Simulation summary

* bare W(110) slab, reaction Hf(NMe2)4 → C8H23HfN4* + H* (by C-H scission; Hf(NMe2)4 = tetrakis(dimethylamido)hafnium) at a full inhibitor layer of butylphosphonic acid (bound by BuPO3H2 → PC4H10O3* + ½ H2; 5.4 per nm²), less one molecule per cell,, lateral cell area: 1.48 nm²: optB88-vdW//r2SCAN+rVV10 (remark: not checked against measurements; from a constrained structure, not a true saddle; the reference layer relaxed to a lower form) apparent activation energy relative to the separated reactants 3.60 eV, E$_{TS}$ − E$_{IS}$, with the adsorbed state as initial state (IS) 4.50 eV, ΔE$_{TS}$ = E$_{TS}$(with inhibitor) − E$_{TS}$(without inhibitor), best site on each surface 6.52 eV
* bare Cu(111) slab, reaction Hf(OtBu)4 → C16H35HfO4* + H* (by C-H scission; Hf(OtBu)4 = tetrakis(tert-butoxo)hafnium) at a full inhibitor layer of pyridine (bound by pyridine → C5H4N* + ½ H2; 4.7 per nm²), less one molecule per cell,, lateral cell area: 1.48 nm²: rev-vdW-DF2//r2SCAN+rVV10 (remark: not checked against measurements) apparent activation energy relative to the separated reactants 1.15 eV, E$_{TS}$ − E$_{IS}$, with the adsorbed state as initial state (IS) 1.94 eV, ΔE$_{TS}$ = E$_{TS}$(with inhibitor) − E$_{TS}$(without inhibitor), best site on each surface 0.68 eV, ΔE, separated reactants → adsorbed products 0.80 eV
* bare InN(0001)-2×2 surface with In adatoms, reaction SiH4(g) → SiH3* + H* (dissociative adsorption; SiH3 goes to the In adatom and H to the In rest atom) at an adatom and the nearest rest atom (bare In and bare In), 1.30 nm² slab cell: RPBE//r2SCAN+rVV10 (remark: r2SCAN+rVV10 missed its lab check on barriers; its electronic state is in doubt; other bonds change too) TS energy vs. separated reactants 0.43 eV
* bare TiN(100) surface, reaction Ru(EtCp)(dmpd) → Ru(dmpd)* + EtCp* (Ru(EtCp)(dmpd) = (2,4-dimethylpentadienyl)(ethylcyclopentadienyl)ruthenium) at a full inhibitor layer of butanethiol (bound by BuSH → C4H9S* + ½ H2; 5.6 per nm²), less one molecule per cell,, lateral cell area: 1.78 nm²: optB88-vdW//r2SCAN+rVV10 (remark: not checked against measurements; from a constrained structure, not a true saddle; the reference layer relaxed to a lower form) apparent activation energy relative to the separated reactants 5.75 eV, ΔE$_{TS}$ = E$_{TS}$(with inhibitor) − E$_{TS}$(without inhibitor), best site on each surface 5.56 eV
* a-HfO$_{2}$ with a surface OH coverage of 6.7 per nm², reaction [I]* + HfCp(NMe2)3 → NMe2* + [I]Hf(C5H5)(NMe2)2 (HfCp(NMe2)3 = (cyclopentadienyl)tris(dimethylamido)hafnium) at a full inhibitor layer of iodoethane (bound by EtI → C2H5* + I*; 1.7 per nm²), lateral cell area: 1.19 nm²: optB88-vdW//r2SCAN+rVV10 (remark: not checked against measurements; from a constrained structure, not a true saddle; one patch of a glass that a learned potential made) apparent activation energy relative to the separated reactants -0.01 eV, E$_{TS}$ − E$_{IS}$, with the adsorbed state as initial state (IS) 1.27 eV
* a-Al$_{2}$O$_{3}$ with a surface OH coverage of 7.2 per nm², reaction O-H* + MoCl5 → O-MoCl4* + HCl at a full inhibitor layer of butyl(dimethylamino)dimethylsilane (bound by SiMe2(nBu)(NMe2) + H* → SiC6H15* + C2H7N; 2.7 per nm²), lateral cell area: 1.11 nm²: optB88-vdW//r2SCAN+rVV10 (remark: not checked against measurements; a higher saddle may lie on the way; from a constrained structure, not a true saddle; one patch of a glass that a learned potential made; the slab has a lower form) apparent activation energy relative to the separated reactants 2.46 eV, E$_{TS}$ − E$_{IS}$, with the adsorbed state as initial state (IS) 3.29 eV, ΔE$_{TS}$ = E$_{TS}$(with inhibitor) − E$_{TS}$(without inhibitor), best site on each surface 3.69 eV
* Si(100)-(2×1):Cl with one Cl on each dimer atom, etch step (*Si)SiCl3 + Cl(g) → *Si• + SiCl4(g) (Cl• breaking the last Si-Si back bond; once the site has reacted with 2 Cl2; Ge in place of one of the site's Si neighbours), lateral cell area of 1.18 nm²: rev-vdW-DF2//r2SCAN+rVV10 (remark: r2SCAN+rVV10 missed its lab check on barriers; a lower path may exist; includes the strain of a crowded layer; semilocal DFT tends to lower or remove radicals' barriers; without the halogen atom's spin-orbit coupling) E$_{TS}$ relative to the separated reactants -0.11 eV
* amorphous Si$_{3}$N$_{4}$, surface groups: 4.3 NH$_{2}$/nm² + 4.3 NH/nm², reaction [C6H3N3]H* + RuO4 → [C6H3N3]ORuO2(OH)* at a full inhibitor layer of benzotriazole (bound by benzotriazole + NH2* → C6H4N3* + NH3; 3.4 per nm²), less one molecule per cell,, lateral cell area: 1.16 nm²: rev-vdW-DF2//r2SCAN+rVV10 (remark: not checked against measurements; its edge-sharing tetrahedra may be unusually reactive; one patch of a glass that a learned potential made; the slab has a lower form) apparent activation energy relative to the separated reactants 0.42 eV, E$_{TS}$ − E$_{IS}$, with the adsorbed state as initial state (IS) 0.99 eV, ΔE, separated reactants → adsorbed products -1.21 eV
* a-SiO$_{2}$ with a surface OH coverage of 4.1 per nm², reaction O-H* + Ru(dmbd)(CO)3 → O-Ru(CO)3(dmbd·H)* (Ru(dmbd)(CO)3 = tricarbonyl(2,3-dimethylbutadiene)ruthenium) at a full inhibitor layer of butylphosphonic acid (bound by BuPO3H2 + OH* → PC4H10O3* + H2O; 3.4 per nm²), less one molecule per cell,, lateral cell area: 1.45 nm²: HSE06-D3(BJ)//r2SCAN+rVV10 (remark: not checked against measurements; an unconfirmed saddle; one patch of a glass that a learned potential made; the slab has a lower form) apparent activation energy relative to the separated reactants 1.22 eV, E$_{TS}$ − E$_{IS}$, with the adsorbed state as initial state (IS) 2.06 eV
* a-TiO$_{2}$ with a surface OH coverage of 4.1 per nm², reaction O-[C5H13O2Si]* + Hf(NMe2)4 → O-Hf(NMe2)3* + [C5H13O2Si]NMe2 (Hf(NMe2)4 = tetrakis(dimethylamido)hafnium) at a full inhibitor layer of trimethoxy(propyl)silane (bound by Si(nPr)(OMe)3 + H* → SiC5H13O2* + CH4O; 2.0 per nm²), lateral cell area: 1.46 nm²: rev-vdW-DF2//r2SCAN+rVV10 (remark: not checked against measurements; from a constrained structure, not a true saddle; one patch of a glass that a learned potential made) apparent activation energy relative to the separated reactants 0.22 eV, E$_{TS}$ − E$_{IS}$, with the adsorbed state as initial state (IS) 1.02 eV
* bare Ru(0001) slab, reaction Ru(EtCp)2 → C14H17Ru* + H* (by C-H scission; Ru(EtCp)2 = bis(ethylcyclopentadienyl)ruthenium) at a full inhibitor layer of hexamethyldisilazane (bound by SiMe3(NHSiMe3) → Si2C6H18N* + ½ H2; 1.9 per nm²), lateral cell area: 1.57 nm²: rev-vdW-DF2//r2SCAN+rVV10 (remark: not checked against measurements) apparent activation energy relative to the separated reactants 0.53 eV, E$_{TS}$ − E$_{IS}$, with the adsorbed state as initial state (IS) 1.15 eV, ΔE$_{TS}$ = E$_{TS}$(with inhibitor) − E$_{TS}$(without inhibitor), best site on each surface 2.36 eV, ΔE, separated reactants → adsorbed products 0.15 eV
* amorphous hydrogenated silicon carbonitride (a-SiCN:H) containing 39 at.% hydrogen (Si$_{36}$N$_{22}$C$_{28}$H$_{54}$ model), reaction Si-C + HF → Si-F + H-C of one molecule with one Si-C bond, attack on Si bonded to 3 N and 1 C, cleaving one typical 1.89 Å bond to C that carries 2 H and 2 Si, at 107°, 110° and 115° to that bond: rev-vdW-DF2 on r2SCAN+rVV10 geometries (remark: barely checked against measurements; the glass is a bond-switching model; probably about 0.2 eV too low, to judge by coupled cluster on molecules) E$_{TS}$ (vs. free gas + empty glass) 1.68 eV, ΔE‡ relative to the molecule's lowest minimum beside the bond 2.04 eV
* AlN(0001) with 0.75 ML NH$_{2}$ + 0.25 ML NH$_{3}$ on the surface Al atoms, reaction MoCl5 → MoCl4(NH)* + Cl* (in which its Mo-Cl bond parts, with what it took from the surface in brackets), lateral cell area: 1.00 nm²: rev-vdW-DF2//r2SCAN+rVV10 (remark: r2SCAN+rVV10 missed its lab check on barriers; other bonds change too; the polar slab has an unscreened field) apparent activation energy relative to the separated reactants 0.35 eV
* clean NiSi(010) (Pnma setting, b the shortest axis), reaction [C6H5N]H* + HfCl4 → [C6H5N]HfCl3* + HCl at a full inhibitor layer of aniline (bound by aniline → C6H6N* + H*; 2.7 per nm²), lateral cell area: 1.13 nm²: rev-vdW-DF2//r2SCAN+rVV10 (remark: not checked against measurements; from a constrained structure, not a true saddle; the slab has a lower form) apparent activation energy relative to the separated reactants 1.01 eV, E$_{TS}$ − E$_{IS}$, with the adsorbed state as initial state (IS) 1.99 eV